DFT results

Task: estimate the r2SCAN+U result for CsRb2UCl6 (space group P21/c).
Answer: electron m* at 11° relative to [10−1] 0.51 m_0, electron m* at 21° relative to [101] 0.53 m_0 and electron effective mass along the b axis 0.57 m_0